ZrPt2Zn (space group Fm-3m) by r2SCAN => calculated E_gap 0.00 eV